Simulation summary

formula	space group	functional	ΔE_f [eV/atom]
barium monoferrite (BaFe2S4)	I4/m	r2SCAN	-1.16
BaSiH	No. 63	r2SCAN	-0.46
LiTl2IrCl6	No. 164	r2SCAN+rVV10	-1.25
La4AlCl3	No. 221	r2SCAN+rVV10	-1.56
LiLaGe2	No. 62	r2SCAN+rVV10	-0.79
MgBeSi	No. 129	r2SCAN	0.01
KLu(CO3)2	R-3m	r2SCAN	-2.28
Tl3VO3S	No. 173	r2SCAN	-1.44